Computed values

- ferroelectric LiNbO3 (space group R3c), neutral Nb vacancy, Nb-rich: r2SCAN unrelaxed formation energy 19.61 eV, change of net moment 1 μB
- As4 Ga3 In1 (space group P-43m, #215), (210)-oriented surface, top layer In (out of InGa), then As, half a layer of Ga and As, from the bulk band edges: r2SCAN+rVV10 ionization energy 4.6 eV